- ZrV2 (space group P63/mmc, hexagonal), (10-10) face, 13.4 Å thick film: DFT-PBEsol density of states within about 0.2 eV of the Fermi energy 1.471 states/eV per atom